First-principles data

According to r²SCAN+rVV10, Ba₂Sn₄Bi₅ (space group C2/m, monoclinic) has an average Ba Bader charge of 1.28 e, an average Sn Bader charge of -0.24 e and an average Bi Bader charge of -0.32 e.
At the r²SCAN level, Ag₃As₂Se₄ (space group C2/c, monoclinic) shows an average Ag Bader charge of 0.37 e, an average As Bader charge of 0.35 e and an average Se Bader charge of -0.46 e.
According to r²SCAN, LaCu₂Zn₅ (space group Immm, orthorhombic) has an average La Bader charge of 1.51 e, an average Cu Bader charge of -0.55 e and an average Zn Bader charge of -0.08 e.
According to r²SCAN, CaZnSn (space group Pnma, orthorhombic) has an average Ca Bader charge of 1.36 e, an average Zn Bader charge of -0.21 e and an average Sn Bader charge of -1.15 e.